First-principles data

r²SCAN+rVV10 predicts that the reaction SiHCl3(g) → SiCl3* + H* (dissociative adsorption) at two bonded surface atoms (bare Si and bare Si) on otherwise H-terminated Si(110) (1.25 nm² supercell) has a ΔE_ZPE of the intrinsic activation barrier (adsorbed state → TS) of -0.01 eV, a zero-point correction to ETS, with the separated reactants as the zero of energy of -0.01 eV, a zero-point correction to E_ads before reaction of 0.01 eV and a change in zero-point energy from the separated reactants to the product of 0.03 eV.